monoclinic Sr2CaGa2As4 [C2/m], (001) in-plane biaxial strain of -1.2% by MACE-MPA-0 (machine-learned potential) => energy relative to the unstrained cell 1.984 meV/atom, mean in-plane stress, positive in tension -1.055 GPa
tetragonal VCoGe2 [P4/nmm], +1% biaxial strain in (001), no Poisson relaxation by SevenNet-l3i5 (machine-learned potential) => energy relative to the unstrained cell 2.537 meV/atom, mean in-plane stress, positive in tension 2.818 GPa
beta-Sn [I41/amd], +2.4% [001] uniaxial strain by SG4 (remark: doubtful) => energy relative to the unstrained cell 3.217 meV/atom
monoclinic Y3Sc2SiTe5 [C2/m], (010) in-plane biaxial strain of +1.6% by PET-OMat-S (machine-learned potential) => energy relative to the unstrained cell 5.053 meV/atom, mean in-plane stress, positive in tension 1.661 GPa
orthorhombic RuWO5 [Amm2], (100) in-plane biaxial strain of +0.75% by PET-OMat-S (machine-learned potential) => energy relative to the unstrained cell 2.191 meV/atom, mean in-plane stress, positive in tension 3.311 GPa
NaTaI6 [C2/m], -2% biaxial strain in the (010) plane by r2SCAN+D3(BJ) => energy relative to the unstrained cell 3.535 meV/atom, mean in-plane stress, positive in tension -0.753 GPa
monoclinic PdHF6 [C2/m], (001) in-plane biaxial strain of -1.5% by r2SCAN+D3(BJ) => energy relative to the unstrained cell 1.811 meV/atom, mean in-plane stress, positive in tension -0.781 GPa
φ-AgIn2, -1.5% [001] uniaxial strain by DFT-LDA (remark: doubtful: the k-mesh, or the interpolation on it, may be too coarse) => energy relative to the unstrained cell 0.877 meV/atom, uniaxial stress, positive in tension -0.688 GPa
monoclinic Y8CoAg2 [C2/m], +1.5% [001] uniaxial strain by MACE-MPA-0 (machine-learned potential) => energy relative to the unstrained cell 0.912 meV/atom, uniaxial stress, positive in tension 0.715 GPa
stannite Cu2HgGeS4, (100) in-plane biaxial strain of -2% by GGA-PBEsol => energy relative to the unstrained cell 4.041 meV/atom, mean in-plane stress, positive in tension -1.594 GPa
L21 VFe2Al, (001) in-plane biaxial strain of -0.5% by r2SCAN meta-GGA => energy relative to the unstrained cell 0.952 meV/atom, mean in-plane stress, positive in tension -2.629 GPa
rhombohedral Pb7S3SeTe3 [R3m], (10-10) in-plane biaxial strain of -3% by GGA-PBEsol => energy relative to the unstrained cell 13.80 meV/atom, mean in-plane stress, positive in tension -2.497 GPa